Computed values

Compound & Symmetry & System & Theory & Result \\
\hline
Cd$_2$OTe & I$\bar{4}$2d & - & r2SCAN meta-GGA & energy above hull 125 meV/atom; cohesive energy 2.60 eV/atom; density 6.43 g/cm³; formation energy with spin-orbit coupling -0.783 eV/atom \\
MnHfSe$_4$ & P2/m & 600 K & r2SCAN+rVV10 & median free path (heat carriers) 26 nm; median speed (heat carriers) 2.1 km/s; median lifetime (heat carriers) 11 ps \\